Calculated properties

Q: What does r2SCAN ΔSCF on r2SCAN+rVV10 geometries give for a C atom (bonded to H, 2 C and Ru; one of 3 alike) of intact adsorbed (2,4-dimethylpentadienyl)(ethylcyclopentadienyl)ruthenium on clean (110)-oriented RuAl surface (areal coverage of 1.00 per square nanometer) (remark: not checked against measurements; partly dissociated, with a bond stretched by over 18%)?
A: The core-level C 1s binding-energy shift (relative to C bonded to H, 2 C and Ru in gaseous Ru(EtCp)(dmpd), 1.43, 1.43 and 2.20 Å from its heavy neighbours, after adding the adsorbate-free surface's work function) is -1.14 eV, the initial-state part of the C 1s shift (relative to C bonded to H, 2 C and Ru in gaseous Ru(EtCp)(dmpd), 1.43, 1.43 and 2.20 Å from its heavy neighbours, after adding the adsorbate-free surface's work function) is 1.19 eV and the final-state (screening) part of the C 1s shift (relative to C bonded to H, 2 C and Ru in gaseous Ru(EtCp)(dmpd), 1.43, 1.43 and 2.20 Å from its heavy neighbours, after adding the adsorbate-free surface's work function) is -2.33 eV.

Task: estimate the HSE06 ΔSCF on r2SCAN+rVV10 geometries result for a C atom (in CH3In; bonded to 3 H and In) of the adsorbed product of the step O-H* + O-InMe2* → (O)2InMe* + CH4 (earlier: InMe3 binds at O-H and loses Me as CH4) on amorphous SiO2 with 4.1 OH per nm² (coverage 0.69 per nm²) (remark: not checked against measurements; one small patch, and a learned potential made the glass; the surface is metastable, as it has a lower form; the product may have lower forms).
Answer: core-level C 1s binding-energy shift (relative to C bonded to 3 H and In in gaseous InMe3) 1.17 eV

Task: estimate the HSE06 ΔSCF on r2SCAN+rVV10 geometries result for a C atom (in C2F3O2; bonded to 2 O and C) of the adsorbed product of the step OH* + CF3COOH → O2CCF3* + H2O on (1̄11)-oriented monoclinic ZrO₂ after surface hydroxylation (4.5 × 10¹⁴ OH/cm² in bridging sites) (areal coverage of 0.75 per square nanometer) (remark: not checked against measurements; the product may have lower forms; less sure, as electrons probably drifted into a level that the hole pulls down).
Answer: core-level C 1s binding-energy shift (relative to C bonded to 2 O and C in gaseous CF3COOH) -2.49 eV

Q: What does RPBE ΔSCF on r2SCAN+rVV10 geometries give for a C atom (bonded to H, O and C, and to 2 Mo of the surface) of intact adsorbed MeCHO on bare Mo(110) slab (areal coverage of 0.89 per square nanometer) (remark: not checked against measurements)?
A: The core-level C 1s binding-energy shift (relative to C bonded to H, O and C in gaseous MeCHO, after adding the adsorbate-free surface's work function) is -3.93 eV.